## Ca23PbW7PoO48 (P-1)
r2SCANh results
density: 5.43 g/cm³
energy above competing phases: 29 meV/atom

## YCaBaKTe4 (P2/m), neutral vacancy on the tellurium sublattice (V_Te)
r2SCAN+rVV10 results
change of the net moment by a vacancy: 0.96 μB

## NbZrTe8 (P4/mcc)
r2SCAN+rVV10 results
volume: 30.2 Å³/atom

## BiTlTe2 (R-3m), spin polarization neglected
r2SCAN+rVV10 results
shear modulus: 20.5 GPa
Young's modulus: 51.4 GPa

## orthorhombic perovskite HfCaO3(001) surface, slab: large
the study of adsorption in HSE06 (starting from r2SCAN's structures) results
adsorption energy of F by HSE06: 0.48 eV

## Nb2SnTlS4(010) surface (Pmm2)
r2SCAN+rVV10 results
work function: 2.99 eV

## Al5As3S3 (P21)
r2SCAN+rVV10 results
shear modulus: 33 GPa
Young's modulus: 82 GPa

## NiCaGe3(100) surface (I4mm), spin polarization neglected
r²SCAN results
work function: 4.04 eV

## MgAs2(110) surface (I4122)
r²SCAN results
remark: perhaps lowered by a distortion
surface energy: 0.94 J/m2

## Zr2NaN3(0001) surface (P-3m1)
r²SCAN results
ionization potential: 1.44 eV

## Li2TiGeO5 (P4/nmm)
r2SCAN+rVV10 results
formation energy: -2.57 eV/atom

## CoNi3O6 (P-1)
r²SCAN results
bulk modulus: 234 GPa